crystal; symmetry; method; wavenumber of the lowest-lying optical phonon at the Brillouin zone centre (negative if imaginary) [cm⁻¹]
orthorhombic ordered AlP₀.₂As₀.₈; Imm2, orthorhombic; PET-OMat-S (machine-learned potential); 76.61
Bi2TeSe; R-3m; PBEsol; 62.98